The (010) surface of In2B2PAs3 in Cm (5.6 Å film) was studied in DFT-LDA, where its calculated energy gap equals 0.18 eV.
LaPtAlSi₂ in I4mm was studied in rev-vdW-DF2 (remark: doubtful: it includes the strain energy of another functional's geometry), where its ΔHf equals -0.81 eV/atom.
A neutral C_Ni center in ScCo₂NiC in P4/mmm (pure-element reservoirs, 30-atom supercell) was studied in DFT (r2SCAN), where its defect formation enthalpy ΔHf equals 1.32 eV.
Within DFT (r2SCAN), the CsHgBrI₂ (010) surface in P2₁/m (d_slab = 16.8 Å) is found to have an ionization potential (IP) of 6.26 eV.
the Ag₈Sn (001) surface in I4/mmm (d_slab = 6.1 Å) was studied in r2SCAN+SOC (remark: doubtful), where its D(E) averaged from about 0.2 eV below to about 0.2 eV above EF equals 0.237 states/eV per atom.
the VMoAs₄ (010) surface in Cm (d_slab = 8.2 Å) was studied in DFT (r2SCAN), where its surface energy σ equals 1.45 J/m2.
Within hybrid DFT (HSE06), a Cu_Co center (16-fold site) in HfCo₅ in F-43m (1 out of 20) (remark: doubtful: the cells may be in different spin or electronic states, so their differences needn't come from the stated change) is found to have a D(E) averaged from about 0.4 eV below to about 0.4 eV above EF of 0.331 states/eV per atom, a spin polarisation in the vicinity of the Fermi level of 1.40 %, a net spin magnetic moment per cell of 29.8 μ_B and a maximum spin magnetic moment on a single atom of 1.913 μ_B.
CdHg₃Mg₂O₆ in P1 was studied in revTPSS (remark: doubtful: it includes the strain energy of another functional's geometry), where its ΔHf equals -1.11 eV/atom.
A neutral Te vacancy (site 3 of 4) in Zn3Al2Te6 in R3 (33-atom cell, from the pure elements) was studied in DFT (PBEsol), where its defect formation enthalpy ΔHf equals 2.43 eV.
Within HISS, a (001) film of Li2CuSn2 (about 10 Å thick) is found to have a calculated energy gap of 0.00 eV.
Within LAK, Ge₄Se₅O₃ in P1 (remark: doubtful: it includes the strain energy of another functional's geometry) is found to have a ΔHf of -0.73 eV/atom.
the Sc₄Zn (101) surface in I4/mmm (d_slab = 9.6 Å) was studied in hybrid DFT (HSE06), where its calculated energy gap equals 0.00 eV.
Within DFT (PBEsol), SrMgPt₂Sn in I-4m2 is found to have a calculated energy gap of 0.00 eV.
Within DFT (r2SCAN), NiPd₃Ti₄ in Cm (remark: doubtful: it includes the strain energy of another functional's geometry) is found to have a ΔHf of -0.48 eV/atom.
La₃Pt₄ZnCd₃ in Cm was studied in DFT (r2SCAN), where its calculated density equals 10.74 g/cc, its nearest-neighbor distance averaged over all atoms equals 2.795 Å, its length of lattice vector a equals 16.83 Å, its b equals 4.166 Å, its c-axis lattice parameter equals 7.957 Å and its angle between the a and c axes of the conventional cell equals 117.6 degrees.
Within MACE-MPA-0+D3(BJ) (machine-learned potential), P substituting for Si (site 5 of 5) in Ti3Si5C8 in Cm (1 in 10) is found to have a substitution energy of 0.04 eV.